Computed values

HSE06 + spin-orbit coupling run on 2H delafossite silver indium oxide finished: undoped a-axis Seebeck coefficient at 900 K = -470 μV/K, Seebeck coefficient Sc of the undoped material at 900 K = -700 μV/K